First-principles data

compound & system & method & Si-Sb Wiberg bond order (bond to the leaving group) & intrinsic atomic orbital charge on the central Si [e] & intrinsic atomic orbital charge on the leaving Sb [e] & Si-O Wiberg bond order (forming bond) \\
\hline
third transition state in the aqueous oxidation of the Si-Sb bond of SiH2(OH)-SbH2 (a cluster model of antimony-doped silicon) by peracetic acid & 3 further explicit waters, etchant at 1 mol/L, multistep oxidation; at this point: Si-O forms and Si-Sb breaks & ωB97M-V/SMD//B3LYP-D4 & 0.53 & 1.07 & 1.03 & 0.04 \\